{"compound": "orthorhombic Ag2CrO4", "method": "the Bethe-Salpeter equation (on r2SCAN's bands)", "BSE binding energy of the lowest singlet exciton [eV]": 0.485, "energy offset ΔE of the lowest optically bright exciton from the lowest singlet state [meV]": 0.000, "energy of the first non-dark singlet exciton relative to the lowest singlet [meV]": 0.000, "total oscillator strength f_tot of the first bright exciton [per nm³]": 0.14, "lowest bright exciton oscillator strength for optimally polarised light [per nm³]": 0.4, "E(S1) − E(T1) [meV]": 104.8}
{"compound": "GePdS3", "space_group": "No. 51", "system": "temperature: 300, carriers: holes, doping: 19", "method": "strained cells' stresses (r2SCAN+rVV10)", "input longitudinal modulus for the AMSET calculation [GPa]": 54}
{"compound": "InS2Tl", "space_group": "No. 166", "method": "r2SCAN meta-GGA", "crystal density [g/cm³]": 6.56, "energy relative to competing phases [meV atom⁻¹]": -18, "cohesive energy per atom [eV/atom]": 3.30}
{"compound": "BrO2Sc", "space_group": "No. 166", "method": "r2SCAN meta-GGA", "net magnetization [μ_B/atom]": 0.00}
{"compound": "CsS3Ta", "space_group": "No. 186", "method": "r2SCAN+rVV10 with independent particles and HSE06's gap, at long wavelengths", "independent-particle birefringence Δn in the long-wavelength limit": 0.214, "zero-frequency IPA refractive index n(0)": 2.53}
{"compound": "Br2CaCl4", "space_group": "No. 10", "method": "r2SCAN meta-GGA", "atomic volume [Å³ per atom]": 30.0}
{"compound": "NiTe", "space_group": "No. 166", "method": "r2SCAN+rVV10", "heat of formation [eV/atom]": -0.18, "expt.": "NiTe (P63/mmc): formation enthalpy -39 kJ/mol, or -0.2 eV/atom (298 K)"}
{"compound": "H2Sr2Te", "space_group": "No. 164", "method": "r2SCAN meta-GGA", "net magnetization [μ_B/atom]": 0.00}